Formula, Symmetry, System, Functional, Remark, Result
the gas-phase abstraction Ir(MeCp)(chd) + Cl → Ir(cyclo[C(CH2)CHCHCHCH])(chd) + HCl, -, "chd: 1,3-cyclohexadiene", ωB97X-D3(BJ), -, Hirshfeld charge on the Ir in the first product 0.16 e; Cl-H distance (new bond in the second product) 1.28 Å; Cl-H Mayer bond order (new bond in the second product) 0.99; Hirshfeld charge on the Cl in the second product -0.13 e
ZrN, Fm-3m, "free-standing 0.78 nm diameter [100] nanowire, 18 atoms per repeat, as Zr9N9", DFT (r2SCAN), -, mean change in bond length on relaxing from the ideal cut -1.5 %; largest distance between nuclei across the wire 6.4 Å
cubic Y2O3, Ia-3, "vacancy of Y, charge +1, spin 1, on the Y site with 6 O at a mean 2.28 Å, about C1 symmetry, nucleus: O with 3 Y at 2.28 to 2.40 Å, with the most spin", hybrid DFT (HSE06), the state is in doubt, isotropic ¹⁷O hyperfine coupling a -20.7 MHz; axial ¹⁷O hyperfine coupling b (A∥ = a + 2b) -63.6 MHz; quadrupole coupling eQVzz/h of ¹⁷O -16.4 MHz; field-gradient asymmetry η 0.01; net spin on the atom (in its Voronoi cell) 0.900 electrons; net s spin on the atom (in its PAW sphere) 0.012 electrons
cuprite (Cu2O), -, S incorporated on the O sublattice, r2SCAN with HSE06 band edges, -, only stable charge 0.00 e
Σ97 (5 5 12)[1-10] symmetric tilt grain boundary in bcc Mo, -, -, DFT (PBEsol), not checked against measurements, work of separation 5.14 J/m²
"Si(100)-(2×1), with one Cl on each dimer atom", -, "etch step (*Si)2(*SiCl)Si• + CH3F(g) → (*Si)2(*SiCl)SiF + CH3(g) (the dangling bond taking F from CH3F), 1.18 nm² cell", transition-state theory on RPBE//r2SCAN+rVV10, r2SCAN+rVV10 missed its lab check on barriers; semilocal DFT tends to lower or remove radicals' barriers, "log10 of the rate of crossing the barrier in s⁻¹ (from the gas at 1 Torr, per free site, 25 °C) -8.4; log10 of the rate of crossing the barrier in s⁻¹ (from the gas at 1 Torr, per free site, 250 °C) -3.3; log10 of the rate of crossing the barrier in s⁻¹ (from the gas at 1 Torr, per free site, 600 °C) -0.3"
"4H-SiC(0001), with one OH on each top Si atom", -, "Al atom (bonded to 3 Cl, and to 3 O of the surface) of intact adsorbed AlCl3, coverage 1.02 per nm²", PBEsol ΔSCF on r2SCAN+rVV10 geometries, "its lab check passed, but had no case like this; an idealized termination; its calibration, in a metal, may not carry over", "core-level Al 2p3/2 binding energy (from the vacuum level of the adsorbate-free surface, calibrated to one measured line) 79.49 eV"
2 ML of pseudomorphic W on Ta(110), -, -, r2SCAN+rVV10, the added element's arrangement is assumed, work function 4.76 eV